Task: estimate the RPBE result for interstitial N at the coincidence interface of Si-terminated NiSi2(111) with N-terminated TiN(111) (one solute atom per 0.88 nm², with TiN strained -2.8% and -2.8% to fit a 7:12 surface-cell match at 10.9° rotation) (remark: not checked against measurements; an idealized interface, with no sites tried inside the TiN).
Answer: E_seg,min (bulk interstitial reference in NiSi2, negative = bound) -1.86 eV